First-principles data

compound, system, method, remark, quadrupole coupling C_Q of ¹⁷O [MHz]
a-InGaZnO4 obtained at a quenching rate of 3 K ps⁻¹, "O atom (bonded to 3 In at 2.06 to 2.14 Å), defect-free, quenched sample 5", LAK on r2SCAN geometries, such values missed their lab check; a learned potential made the glass, 4.23
a-In–Ga–Zn–O with cation ratio In:Ga:Zn = 4:2:3, "O atom (bonded to 3 In and 1 Zn; 3.18 Å from the defect) at an O vacancy (charge 0; the missing O was bonded to 1 In, 1 Ga and 2 Zn; nearest metals Ga at 1.7 Å, Zn at 1.9 Å, Zn at 2.0 Å, In at 2.9 Å and Ga at 3.2 Å)", LAK on r2SCAN geometries, such values missed their lab check; a learned potential made the glass, 3.04